Simulation summary

compound; space group; case; method; remark; result
hafnium zirconium oxide (HfZrO4); P21/m; -; HSE06@PBE; -; computed band gap 6.23 eV
gallium aluminum oxide (Ga3AlO6); R3; V_O^{0} defect (site 1 of 2), 40-atom cell, from the pure elements; DFT (LDA); doubtful: it includes the strain energy of another functional's geometry; energy of formation 5.38 eV
Mo3 S1 Se2 Te3; -; sheet; DFT-PBEsol; doubtful; ionisation energy 5.34 eV
C1 N3 Zr4; Pm-3m; -; DFT-PBE; doubtful: it includes the strain energy of another functional's geometry; ΔE_mix vs. Fm-3m ZrN and Fm-3m ZrC -29.03 meV atom⁻¹